Computed values

- Si–Si bond cleavage in the silicon cluster model SiH(OH)2-SiH3 by HF and H3O⁺ in aqueous solution, reactants plus 3 explicit H2O, preformed etchant complex conc. 1 M, associative mechanism: ωB97M-V/SMD//B3LYP-D4 (remark: this method missed its lab check) ΔG of the reactant complex vs. separated reactants (25 °C) 16.9 kJ mol⁻¹, G(TS1) − ΣG(isolated reactants) at 25 °C (Si–F bond formation and 2 H transfers) 65.6 kJ mol⁻¹, Gibbs free energy at 25 °C of adduct intermediate Int1 referenced to the infinitely separated reactants 51.8 kJ mol⁻¹, Gibbs free energy ΔG at 25 °C of the second transition state, in which the Si–Si bond breaks, referenced to infinitely separated reactants 97.4 kJ mol⁻¹, relative Gibbs energy ΔG of INT2 (bond cleaved, incoming group bound to the central atom, 25 °C, separated reactants as zero) 76.7 kJ mol⁻¹, free energy of the product complex with respect to the isolated reactants at 25 °C -116.8 kJ mol⁻¹
- aqueous cleavage of the Si-O bond in Si(OH)3-OH by H2O with help from H3PO4, 3 additional explicit water molecules, 1 M etchant, associative mechanism: LC-ωPBE-D3(BJ)/SMD//B3LYP-D4 (remark: this method missed its lab check) ΔG of the reactant complex vs. separated reactants (25 °C) 14.6 kJ mol⁻¹
- the aqueous cleavage of the Si-O bond of Si(OH)3-OH by F⁻, 4 further explicit waters, etchant at 1 mol/L, associative path: LC-ωPBE-D3(BJ)/SMD//B3LYP-D4 (remark: this method missed its lab check) ΔG of the reactant complex vs. separated reactants (25 °C) 8.3 kJ mol⁻¹, ΔG‡(TS1) vs. separated reactants (Si–F formation, 25 °C) 40.9 kJ mol⁻¹, relative Gibbs energy of the intermediate adduct (25 °C, separated reactants taken as zero) 31.1 kJ mol⁻¹, ΔG(TS2, Si–O cleavage + H transfer) vs. separated reactants at 25 °C 80.4 kJ mol⁻¹, free energy of the product complex with respect to the isolated reactants at 25 °C 29.7 kJ mol⁻¹
- aqueous cleavage of the Si-Si bond of SiH(OSiH3)(SiH3)-SiH3 (a cluster model of silicon's native oxide) by HF with H3O⁺, 3 additional explicit water molecules, 1 M preassociated etchant, direct pathway without adduct formation: LC-ωPBE-D3(BJ)/SMD//B3LYP-D4 (remark: this method missed its lab check) ΔG of the reactant complex vs. separated reactants (25 °C) 31.6 kJ mol⁻¹, relative free energy of the TS (Si-F formation, Si-Si cleavage and 4 H transfers, separated reactants = 0, 25 °C) 140.7 kJ mol⁻¹, free energy of the product complex with respect to the isolated reactants at 25 °C -69.9 kJ mol⁻¹
- HF-mediated Hf–O bond scission in the HfO2 model cluster Hf(OH)3-OHf(OH)3 in water, no additional explicit waters, 1 M etchant, path with the incoming group binding the metal first: r2SCAN-D4/SMD//B3LYP-D4 (remark: this method missed its lab check; includes the metal's uptake of water; the metal may hold too few waters; forms with a further bridge, which can be much lower, were left out) ΔG of the reactant complex vs. separated reactants (25 °C) -23.2 kJ mol⁻¹, Gibbs free energy of the first transition state (Hf-F bond formation and H transfer) relative to the separated reactants at 25 °C -16.7 kJ mol⁻¹, ΔG for forming the first intermediate, with the bond unbroken and a new non-water ligand on the metal, from the separate reactants at 25 °C -88.3 kJ mol⁻¹, Gibbs energy ΔG of transition state 2 (transfer of hydrogen) relative to the infinitely separated reactants at 25 °C -29.0 kJ mol⁻¹, relative free energy of the bond-intact second intermediate bearing a new non-aqua ligand on the metal (25 °C, sum of isolated reactants set to zero) -68.5 kJ mol⁻¹, free energy of the product complex with respect to the isolated reactants at 25 °C -28.2 kJ mol⁻¹
- wet-chemical oxidation of silicon by an aqueous HF/H2O2 mixture as modeled at the Si-Si bond of the SiH(SiH3)(OH)-SiH3 cluster, microsolvated by 3 additional waters, 1 M etchant with its components preassociated, oxidation in a single step: r2SCAN-D4/SMD//B3LYP-D4 (remark: this method missed its lab check) ΔG of the reactant complex vs. separated reactants (25 °C) 11.9 kJ mol⁻¹, Gibbs energy of the transition state relative to the separated reactants (2 Si-O bonds form, Si-Si breaks, O-O breaks and 3 H transfers, 25 °C) 59.9 kJ mol⁻¹, free energy of the product complex with respect to the isolated reactants at 25 °C -505.7 kJ mol⁻¹
- aqueous oxidation of the Si-Si bond of SiH-Si at a corner of a ten-atom cage cut from silicon and capped with H, as on a (111) face (a cluster model of silicon) by H2O2 with F⁻, stepwise oxidation mechanism, with 3 additional explicit waters, etchant as a preformed complex at 1 M: LC-ωPBE-D3(BJ)/SMD//B3LYP-D4 (remark: this method missed its lab check) ΔG of the reactant complex vs. separated reactants (25 °C) 27.3 kJ mol⁻¹, G(TS1) − ΣG(isolated reactants) at 25 °C (Si–O bond formation and 2 H transfers) 84.6 kJ mol⁻¹, G_rel (intermediate, scissile bond intact, 25 °C, zero at separated reactants) 84.9 kJ mol⁻¹, G(TS2) − G(separated reactants) at 25 °C (TS2: Si–O formation, Si–Si and O–O cleavage, 4 H transfers) 130.9 kJ mol⁻¹, free energy of the product complex with respect to the isolated reactants at 25 °C -423.3 kJ mol⁻¹
- Si(OH)3-C6H5 cluster (modelling a low-k film, as deposited or after a plasma) undergoing H3O⁺-assisted hydrolysis of its Si-C bond in water, 3 additional explicit water molecules, 1 M etchant, direct pathway without adduct formation: PBE0-D3(BJ)/SMD//B3LYP-D4 (remark: this method missed its lab check; probably too high, as the hydronium must stay beside the bond) ΔG of the reactant complex vs. separated reactants (25 °C) 16.5 kJ mol⁻¹, TS1 Gibbs energy minus the sum of the isolated reactant Gibbs energies (H transfer, T = 25 °C) 117.9 kJ mol⁻¹, G_rel (intermediate, scissile bond intact, 25 °C, zero at separated reactants) 82.9 kJ mol⁻¹, Gibbs energy of the second transition state relative to the separated reactants (Si-O forms and Si-C breaks, 25 °C) 107.3 kJ/mol, free energy of the product complex with respect to the isolated reactants at 25 °C -57.0 kJ mol⁻¹
- aqueous cleavage of the Si-O bond of Si(C(CH3)3)(CH3)2-OSiH3 (a cluster model of a silylated oxide or low-k film) by F⁻, 3 additional explicit water molecules, 1 M etchant, associative mechanism: LC-ωPBE-D3(BJ)/SMD//B3LYP-D4 (remark: this method missed its lab check) ΔG of the reactant complex vs. separated reactants (25 °C) 36.5 kJ mol⁻¹, ΔG‡(TS1) vs. separated reactants (Si–F formation, 25 °C) 109.7 kJ mol⁻¹, relative Gibbs energy of the intermediate adduct (25 °C, separated reactants taken as zero) 109.8 kJ mol⁻¹, G(TS2) − G(separated reactants) for the Si–O bond-breaking step at 25 °C 121.7 kJ mol⁻¹, free energy of the product complex with respect to the isolated reactants at 25 °C 63.2 kJ mol⁻¹
- Si-N bond scission by aqueous HF in SiF3-NHSiH3 (a model cluster for Si3N4), no additional explicit waters, 1 M etchant, associative pathway: ωB97M-V/C-PCM//B3LYP-D4 (remark: this method missed its lab check) ΔG of the reactant complex vs. separated reactants (25 °C) 23.2 kJ mol⁻¹, Gibbs free energy of the first transition state (Si-F bond formation and H transfer) relative to the separated reactants at 25 °C 85.9 kJ mol⁻¹, relative Gibbs energy of the intermediate adduct (25 °C, separated reactants taken as zero) -48.1 kJ mol⁻¹, free energy of the product complex with respect to the isolated reactants at 25 °C -15.0 kJ mol⁻¹
- H3PO4-facilitated water attack on cluster-modeled SiGe (GeH2(OH)-SiH3) with Ge-Si bond rupture in an aqueous medium, 3 additional explicit water molecules, 1 M etchant, direct pathway without adduct formation: r2SCAN-D4/SMD//B3LYP-D4 (remark: this method missed its lab check) ΔG of the reactant complex vs. separated reactants (25 °C) 16.6 kJ mol⁻¹, Gibbs free energy of the first transition state (Ge–O formation, Ge–Si cleavage and H transfer) relative to the separated reactants at 25 °C 160.0 kJ mol⁻¹, relative free energy of the post-cleavage intermediate carrying a new group on its center (25 °C, sum of isolated reactants set to zero) 147.5 kJ mol⁻¹, ΔG(TS2, 3 H transfers) vs. separated reactants at 25 °C 145.0 kJ mol⁻¹, free energy of the product complex with respect to the isolated reactants at 25 °C -0.5 kJ mol⁻¹
- the aqueous cleavage of the Si-O bond of Si(OH)2-O in the ring Si(OH)2O(SiH2O) (a cluster model of strained SiO2) by OH⁻ with N(CH3)4⁺, 3 further explicit waters, etchant at 1 mol/L, its parts already together, associative path: ωB97M-V/C-PCM//B3LYP-D4 (remark: this method missed its lab check) ΔG of the reactant complex vs. separated reactants (25 °C) -42.6 kJ mol⁻¹, G(TS1) − ΣG(isolated reactants) at 25 °C (Si–O bond formation and 2 H transfers) -2.1 kJ mol⁻¹, relative Gibbs energy of the intermediate adduct (25 °C, separated reactants taken as zero) -70.8 kJ mol⁻¹, G(TS2) − G(separated reactants) for the Si–O bond-breaking step at 25 °C -61.1 kJ mol⁻¹, free energy of the product complex with respect to the isolated reactants at 25 °C -137.3 kJ mol⁻¹